Computed values

formula	case	functional	remark	result
gas-phase dissociation AlH3(SMe2)⁺ → AlH2(SMe2)⁺ + H	-	ωB97M-V//ωB97X-D3(BJ)	not checked against measurements	dissociation energy at 0 K 0.29 eV
a free-standing (110) film of 8 cation layers cut from monoclinic (P21/c) HfO2	with 1 × (3 O replaced by 2 N) on each face per 38 Å² cell	LDA on r²SCAN+rVV10 geometries	not checked against measurements	surface energy (mean of both faces, relative to the crystal and free NH3 and H2O at 0 K) 3.85 J/m²; energy relative to the bulk monoclinic (P21/c) phase and free NH3 and H2O at 0 K 1138.3 meV per cation; energy change from the bare film (per 3 O replaced by 2 N, taking up NH3 and giving off H2O, negative if favorable) 5.043 eV; magnitude of the difference between its faces' vacuum levels 0.00 eV
hydroxylated monoclinic ZrO2(-111) facet bearing 4.5 bridging OH groups per square nanometer	tetrakis(dimethylamido)hafnium adsorbed on a full inhibitor layer of butanal (bound by butanal + H* → C4H9O*; 3.0 per nm²), lateral cell area: 1.33 nm²	transition-state theory on r²SCAN+rVV10	not checked against measurements; with estimated vibrations	Arrhenius activation energy of molecular desorption (250 °C) 0.68 eV; log10 of the prefactor of molecular desorption in s⁻¹ (250 °C) 19.1; log10 of the rate constant of molecular desorption in s⁻¹ (150 °C) 10.9; log10 of the rate constant of molecular desorption in s⁻¹ (250 °C) 12.5
SiO2(101) (α-cristobalite, single SiOH: 4.9 nm⁻²)	surface O atom (bonded to Si, and to Hf of the adsorbate; 0.3 Å below the adsorbate-free surface's top heavy atom) beside the adsorbed product of the step O-HfBr3* + H2S → O-HfBr2(SH)* + HBr (earlier: HfBr4 binds at O-H and loses Br as HBr), surface concentration Γ = 0.61 nm⁻²	PBEsol ΔSCF on r²SCAN+rVV10 geometries	its lab check passed, but had no case like this; the product may have lower forms	core-level O 1s binding energy (from the vacuum level of the adsorbate-free surface, calibrated to one measured line) 537.16 eV; core-level O 1s binding-energy shift (relative to the substrate's own line) -0.79 eV
4H-silicon carbide	P_C–C_i, 4H host, defect of charge +1 at the C site having 4 Si atoms 1.89 Å away	r²SCAN	such values missed their lab check; the frozen core may make Si's shifts 10 to 20% too large	initial-state Si 2p binding-energy shift from the perfect crystal (one atom 1.9 Å from the defect's centre) 0.61 eV; initial-state Si 2p binding-energy shift from the perfect crystal (one atom 2.2 Å from the defect's centre, the lower in value of 2 sorts there) 0.25 eV; initial-state Si 2p binding-energy shift from the perfect crystal (one atom 2.2 Å from the defect's centre, the higher in value of 2 sorts there) 0.37 eV; initial-state Si 2p binding-energy shift from the perfect crystal (one atom 2.5 Å from the defect's centre) 0.25 eV; initial-state Si 2p binding-energy shift from the perfect crystal (one atom 3.1 Å from the defect's centre) 0.78 eV; initial-state Si 2p binding-energy shift from the perfect crystal (one atom 3.2 Å from the defect's centre) 0.43 eV
near-interface N_O with added F in a-SiO2/a-InGaZnO4 (model 2)	1.5 Å into the a-InGaZnO4 from interface 1	HSE	one site in one model; an unsure charge correction; includes a wider rearrangement of the stack; its depth differs with its charge; not checked against measurements	binding energy (positive if bound) relative to interstitial F 7.0 Å into the amorphous InGaZnO4 (Fermi level at the VBM of amorphous InGaZnO4) -0.16 eV
gas-phase abstraction Ru(C2H5)Cp(CO)2 + H → Ru(C2H4)Cp(CO)2 + H2	-	ωB97M-V//ωB97X-D3(BJ)	-	Eckart tunneling factor at the highest transition state (100 °C) 3.8; Eckart tunneling factor at the highest transition state (200 °C) 2.3; Eckart tunneling factor at the highest transition state (300 °C) 1.8; Eckart tunneling factor at the highest transition state (400 °C) 1.5
bixbyite indium oxide	Sn_In–V_In, charge -1, spin 1/2, on the In site with 6 O at a mean 2.18 Å and the In site with 6 O at a mean 2.19 Å, about C1 symmetry, nucleus: Sn with 6 O at 1.99 to 2.15 Å, part of the defect, 5.36 Å from the atom with the most spin	HSE	this charge is never the stable one; the isotropic part lacks core polarization	principal ¹¹⁹Sn hyperfine value (smallest in size) 0.48 MHz; principal ¹¹⁹Sn hyperfine value (middle in size) 1.10 MHz; principal ¹¹⁹Sn hyperfine value (largest in size) 1.16 MHz